[PBEsol on r2SCAN+rVV10 geometries] T-phase (P42/nmc) ZrO2 (101) film with 8 layers of metal ions and vacuum on both sides, indices for (a, b, c) = (3.6, 3.6, 5.2) Å, 4 H2O(ads) per 45 Å² on each side (remark: the same calculation in r2SCAN+rVV10 missed its lab check): specific surface energy (mean of both faces, relative to the crystal and free H2O at 0 K) = -0.34 J/m2, total-energy change on adsorption per H2O added to the pristine slab (negative if stabilizing) = -1.083 eV
[LDA on r2SCAN+rVV10 geometries] vacuum-separated Hf0.5Zr0.5O2 (110) slab containing 8 cation layers and constructed from the monoclinic structure (space group P21/c), ordering: alternating Hf/Zr planes, biaxial strain: +1.5%, adsorbates: none (remark: not checked against measurements): specific surface energy (mean of both faces, relative to the equally strained crystal) = 1.59 J/m2, total energy minus that of the strain-free bulk P21/c structure = 523.8 meV per cation, ΔE_bulk of the parent crystal at the same strain vs. the strain-free m-phase (P21/c) = 34.9 meV per cation, absolute vacuum-level difference between the two surfaces = 0.01 eV
[LDA on r2SCAN+rVV10 geometries] freestanding (100)-oriented HfO2 thin film 8 cation layers thick, cut from the ferroelectric orthorhombic Pca2_1 phase, c as the polar axis, 2 O removed from each side per 25 Å² cell, 2 F added for every O removed (remark: not checked against measurements): specific surface energy (mean of both faces, relative to the crystal and free HF and H2O at 0 K) = -1.15 J/m2, formation energy relative to bulk monoclinic P21/c and gas-phase HF and H2O at 0 K = -177.7 meV per cation, parent bulk phase energy with the monoclinic (P21/c) bulk set to zero = 48.6 meV per cation, total-energy change per oxygen atom of the bare film replaced by 2 F, with uptake of HF and release of H2O (exothermic if negative) = -2.415 eV, absolute vacuum-level difference between the two surfaces = 0.00 eV